AgIn(SeO4)2 [C2/m] was studied in r2SCAN, where its theoretical density equals 4.82 g/cc, its decomposition energy ΔEd (compound minus competing phases) equals 1 meV/atom and its cohesive energy equals 3.64 eV atom⁻¹. Within r2SCAN, Sn2SbTe2 [R3m] is found to have a bulk elastic modulus of 29 GPa.